First-principles data

We ran HSE06 on a Ta-for-Ti substitution (site 2 of 2) in intermetallic Ti2Ir3Rh3 (P-6m2, No. 187) (substituted fraction x = 1/6) and found that its substitution energy is 0.02 eV. When a neutral Zn-on-Cd antisite in CdZn3Se4 (Pmm2) (32-atom cell, from the pure elements) is calculated with r²SCAN, the formation energy is -0.18 eV.